Calculated properties

LaIrSiO [P4/nmm] by DFT-HSE06 -> atomic volume 16.4 Å³/atom
TaTi2SiC4 [P3m1] by AM05 -> E_f -0.03 eV atom⁻¹
Ga4Al3N5AsP [Cm] by DFT-r2SCAN -> density of states N(E) averaged over approximately E_F ± 0.4 eV 0.051 states/eV per atom, mixing enthalpy with respect to Cm Ga4Al3N5P2 and Cm Ga4Al3N5As2 1.841 meV atom⁻¹
MgGeAs2 [I-42d] by DFT-r2SCAN -> mass per unit volume 4.158 g/cm3, average nearest-neighbor distance 2.482 Å, lattice parameter a 5.957 Å, length of lattice vector c 11.11 Å, average nearest-neighbor distance around As (CN = 4) 2.525 Å
Zr4CN3 [Pmmm] by r²SCAN+SOC -> E_f -1.76 eV atom⁻¹
MgHgS2 [P3m1], +1.5% uniaxial deformation along [1-100] by TASK -> calculated smallest valence-to-conduction band gap at the same k-point 1.648 eV
Ag2HgSiSe3Te [Cm], +0.75% biaxial strain in the (001) plane by DFT-r2SCAN (remark: without LO-TO splitting) -> top zone-centre optical mode 396 cm^-1
GeSi3 [P2/m] by GFN1-xTB (tight binding) -> atomic volume 22.6 Å³/atom
K2RbLaI6 [R3] by r²SCAN0 -> calculated smallest valence-to-conduction band gap at the same k-point 5.790 eV
InGaAl2N4 [C2/m], 8 GPa by PBE0 -> atomic volume 9.3 Å³/atom
CuTl2PSe2 [I-4m2] by DFT-HSE06 -> E_f -0.16 eV atom⁻¹
In2Te [Cmcm], +1% (100) biaxial strain by DFT-r2SCAN -> longest Te bond length in the first coordination shell 3.221 Å, out-of-plane strain ε_⊥ for the (100) orientation -0.629 %
TiRhAl2 [P4/mmm] by DFT-r2SCAN -> E_f -0.78 eV atom⁻¹
YCoAl5 [P4/mmm], +2% uniaxial deformation along [100] by DFT-HSE06 (remark: without LO-TO splitting) -> top zone-centre optical mode 399 cm^-1
YInN2 [Pmn2_1] by DFT-r2SCAN -> atomic volume 16.9 Å³/atom
dicobalt silicide [P-62m] by AM05 -> density of states N(E) averaged over approximately E_F ± 0.2 eV 0.986 states/eV per atom, spin polarisation near the Fermi level -47.54 %, max. atomic spin moment m_s 0.977 Bohr magnetons
RbKAuAs [P2_1/m], -0.75% (010) biaxial strain by optB88-vdW -> atomic volume 31.1 Å³/atom
Ru8Ga [I4/mmm], lattice fixed to that of Cu8Ga by r²SCAN+rVV10 -> density of states N(E) averaged over approximately E_F ± 0.2 eV 0.663 states/eV per atom
platinum pernitride [Pa-3], -1.5% uniaxial deformation along [001] by sX-LDA -> calculated band gap 1.83 eV
NaBiHf2O6 [Imm2], +2% uniaxial deformation along [001] by HISS+SOC -> lowest zone-centre optic mode frequency (negative when imaginary) 53.85 cm^-1
ZrVSb [I4/mmm] by r²SCAN+SOC -> density of states N(E) averaged over approximately E_F ± 0.2 eV 0.566 states/eV per atom
CdZn6S7 [R3m] by DFT-HSE06 -> E_f -0.93 eV atom⁻¹
Zr2CSi [Pmn2_1] by DFT-PBEsol -> calculated band gap 0.00 eV
Ti2MnFePt4 [Cmmm] by r²SCAN+rVV10 -> magnetization M 0.83 μB per atom